{"formula": "AlGe3C3N", "sg": "Pm", "xc": "PBEsol", "calculated energy band gap [eV]": 1.8}
{"formula": "SiGeN2O", "sg": "P1", "case": "+0.75% biaxial strain in the (001) plane", "xc": "HSE06", "calculated energy band gap [eV]": 5.1}
{"formula": "I2Se2Zr", "sg": "C2/m", "case": "+1% biaxial strain in the (001) plane", "xc": "DD-r²SCANH", "calculated energy band gap [eV]": 2.4}
{"formula": "HfO4Sn", "sg": "P2/c", "xc": "HSEsol", "calculated energy band gap [eV]": 5.1}